{"compound": "AlIn2ScO6", "space_group": "C2/m, no. 12", "method": "revTPSS", "remark": "doubtful: it includes the strain energy of another functional's geometry", "formation energy per atom [eV/atom]": -2.37}
{"compound": "W2TiCN2", "space_group": "P3m1, no. 156", "method": "LAK", "remark": "doubtful: it includes the strain energy of another functional's geometry", "formation energy per atom [eV/atom]": -0.58}
{"compound": "CdTiWO6", "space_group": "P312", "method": "r²SCAN+rVV10", "formation energy per atom [eV/atom]": -2.49}
{"compound": "TaNb3W2C3", "space_group": "P3m1", "method": "LDA", "remark": "doubtful: it includes the strain energy of another functional's geometry", "formation energy per atom [eV/atom]": -0.44}
{"compound": "Pb4STe3", "space_group": "R-3m, no. 166", "method": "r2SCAN", "formation energy per atom [eV/atom]": -0.54}
{"compound": "NiCo2Si6", "space_group": "P-3m1, no. 164", "method": "HSE06", "formation energy per atom [eV/atom]": -0.38}
{"compound": "PdIrLa2", "space_group": "Amm2, no. 38", "method": "PBEsol", "formation energy per atom [eV/atom]": -0.71}
{"compound": "Mo4ZrNb", "space_group": "F-43m, no. 216", "method": "MACE-MPA-0 (machine-learned potential)", "formation energy per atom [eV/atom]": -0.06}